First-principles data

1. Pt7Ni in Fm-3m: HSEsol theoretical band-gap energy 0.0 eV
2. NiAg3InBi intermetallic in P3m1, #156: r2SCAN meta-GGA ΔH_f 0.1 eV per atom
3. SrPbCuO2F2 in Cmcm, #63: SevenNet-0 (machine-learned potential) cell volume per atom 15 Å^3/atom
4. hexagonal LiO in P6_3/mmc, #194, -4.5% biaxial strain in the (10-10) plane, other dimensions held: HSE06 hybrid DFT ⟨d_NN⟩ 1.732 Å, shortest Li–X distance (X in the first shell) 1.906 Å, first-shell Li bond distance (max.) 2.105 Å
5. Cd3Zn3SeTe5 in P2/m: r2SCAN meta-GGA cell volume per atom 25 Å^3/atom
6. yttrium germanide (Y5Ge3) in P6_3/mcm, #193, at 1.5 GPa: r2SCAN meta-GGA electronic DOS in a window of about ±0.4 eV centered on the Fermi energy 0.518 states/eV per atom
7. B6P3AsSb2 in P3m1, #156: r2SCAN meta-GGA compression modulus 136 GPa
8. TiMn4Al in F-43m, -1.5% biaxial strain in the (111) plane: rSCAN theoretical band-gap energy 0.0 eV
9. ZnTi2O4 in Fd-3m, +2% biaxial strain in the (111) plane, other dimensions held: PBEsol+DMFT highest long-lived on-site d-electron moment in the paramagnetic (PM) phase 0.477 μB, largest instantaneous d-electron local moment 1.357 μB, quasiparticle mass enhancement factor m*/m_b 1.836
10. lutetium nickel oxide (Lu2NiO4) in Fmmm, #69: HISS theoretical band-gap energy 3.7 eV
11. strontium tantalum bismuth oxide (SrTaBiO6) in P312, #149: DFT-LDA (remark: doubtful: it includes the strain energy of another functional's geometry) ΔH_f -2.5 eV per atom
12. LaMoSbO6 in P312, #149: DFT (PBEsol) compression modulus 120 GPa
13. manganese nickel arsenide (MnNi2As) in P4/mmm, #123, -1.6% biaxial strain in the (001) plane: DFT (PBEsol) magnetization M 0.0 μB per atom
14. Ta2NbW8 intermetallic in C2/m, #12, at 1.5 GPa: DFT (PBEsol) cell volume per atom 16 Å^3/atom
15. Cu3Co4Ni5 intermetallic in Pmm2, #25: DFT (PBEsol) cell volume per atom 11 Å^3/atom
16. NaHSe in C2/m, #12: N12 static refractive index n(0) averaged over directions 1.750
17. samarium iron germanide (SmFeGe) in P4/nmm, #129: N12 (remark: doubtful: it includes the strain energy of another functional's geometry) ΔH_f -0.5 eV per atom
18. ZrS2 in R-3m: r2SCAN+D3(BJ) length of lattice vector a 3.674 Å, unit-cell edge length c 17.88 Å, theoretical density 3.702 g/cm^3, ⟨d_NN⟩ 2.563 Å; vs observed: ZrS2 (P-3m1): density = 3.82 g/cm³ (pycnometry)
19. SrAg2GeO4 in I222, #23: HSE06 hybrid DFT (remark: doubtful: it includes the strain energy of another functional's geometry) ΔH_f -1.5 eV per atom
20. AgInSn intermetallic in F-43m, #216, on the lattice of CuInSn: DFT (PBEsol) compression modulus 125 GPa
21. MnAl6 in Cmcm: r2SCAN+rVV10 cell volume per atom 15 Å^3/atom
22. thallium copper selenide (TlCu3Se2) in C2/m, #12: HSE06 hybrid DFT theoretical minimum direct band gap 0.924 eV
23. MnNi5 intermetallic in P-62m, #189, -2.25% biaxial strain in the (0001) plane: r2SCAN meta-GGA electronic DOS in a window of about ±0.2 eV centered on the Fermi energy 0.949 states/eV per atom, degree of spin polarisation around E_F -67.90 %, largest local magnetic moment (spin contribution) 3.510 μB
24. silver phosphide (Ag3P11) in Cm, #8, -2% biaxial strain in the (100) plane: r2SCANh onset energy of strong light absorption (abs. coeff. 10/μm) 2.361 eV, 589 nm reflectivity 34.79 %, index of refraction at 589 nm 3.866, k at 589 nm 0.189, index of refraction at 193 nm 1.947, k at 193 nm 2.391